DFT results

compound	system	functional	remark	result
amorphous HfO₂ with 6.7 OH/nm²	reaction O-H* + Hf(NMe2)4 → O-Hf(NMe2)3* + HNMe2 (Hf(NMe2)4 = tetrakis(dimethylamido)hafnium) at a full inhibitor layer of FC6H4NH2 (bound by FC6H4NH2 + OH* → C6H5NF* + H2O; 3.3 per nm²), less one molecule per cell,, surface cell area 1.19 nm²	HSE06-D3(BJ)//r2SCAN+rVV10	not checked against measurements; one patch of a glass that a learned potential made	transition-state level, with the zero of energy at the separated reactants -0.58 eV; activation barrier from the adsorbed state 0.73 eV; transition-state energy difference between the inhibited and uninhibited surfaces (inhibited − uninhibited, each at its best site) 1.48 eV; adsorbed-product state energy with respect to the isolated reactants -1.61 eV; reaction energy including product desorption, relative to the separated reactants -1.58 eV
O-precovered Ru(0001) (θ = 0.25 ML, hcp hollows, 2×2 structure)	reaction [C4H9S]* + MoO2Cl2 → Cl* + [C4H9S]MoO2Cl at a full inhibitor layer of butanethiol (bound by BuSH → C4H9S* + ½ H2; 5.7 per nm²), surface cell area 1.76 nm²	rev-vdW-DF2//r2SCAN+rVV10	not checked against measurements	adsorbed-product state energy with respect to the isolated reactants 1.12 eV; reaction energy including product desorption, relative to the separated reactants 0.40 eV
bare W(110) surface	MoOF4 adsorbed on a full inhibitor layer of aniline (bound by aniline → C6H6N* + ½ H2; 2.7 per nm²), less one molecule per cell,, surface cell area 1.48 nm²	r2SCAN+rVV10	-	shortest adsorbate–surface O–W distance (O of the adsorbate, W of the surface) 2.04 Å; shortest adsorbate–surface Mo–W distance (Mo of the adsorbate, W of the surface) 2.64 Å; z(Mo, precursor) − z(top heavy atom, undisturbed layer) -0.3 Å; Q_Bader(adsorbate) -1.98 e
amorphous SiO2 with 4.1 OH per nm²	RuO4 adsorbed on a full inhibitor layer of (dimethylamino)dimethyl(octyl)silane (bound by SiMe2(nOct)(NMe2) + H* → SiC10H23* + C2H7N; 2.8 per nm²), 1.45 nm² cell	transition-state theory on optB88-vdW//r2SCAN+rVV10	not checked against measurements; one patch of a glass that a learned potential made; the slab has a lower form; with estimated vibrations	Arrhenius E_a for molecular desorption at 250 °C 0.57 eV; log10 of the first-order rate constant for molecular desorption in s⁻¹ at 150 °C 8.6; log10 of the first-order rate constant for molecular desorption in s⁻¹ at 250 °C 9.9; log10 of the first-order rate constant for molecular desorption in s⁻¹ at 350 °C 10.8
bare Cu(110) surface	reaction HfCl4 → HfCl3* + Cl* at a full inhibitor layer of butanethiol (bound by BuSH → C4H9S* + ½ H2; 5.6 per nm²), less one molecule per cell,, 10 Pa gas pressure, 1.08 nm² cell	transition-state theory on rev-vdW-DF2//r2SCAN+rVV10	not checked against measurements; from a constrained structure, not a true saddle; the inhibitors move aside, over an unknown barrier; the top may be a constrained point on the way into the layer; with estimated vibrations	log₁₀ of the net reaction rate per surface site (s⁻¹) at 150 °C, side reactions ignored -12.4; log₁₀ of the net reaction rate per surface site (s⁻¹) at 250 °C, side reactions ignored -10.0; log₁₀ of the net reaction rate per surface site (s⁻¹) at 350 °C, side reactions ignored -8.4
F-terminated TiN(111) (a full F monolayer on the sites of the next N layer)	reaction MoOCl4 → MoCl4* + O* (in which further bonds part too), surface cell area 0.93 nm²	r2SCAN+rVV10	this method missed its lab check on barriers; a structure isn't fully relaxed; its electronic state is in doubt; other bonds change too; the path was followed in a higher electronic state; the saddle may be that of another motion	transition-state level, with the zero of energy at the separated reactants -1.05 eV; greatest barrier out of a local minimum on the reaction path 1.05 eV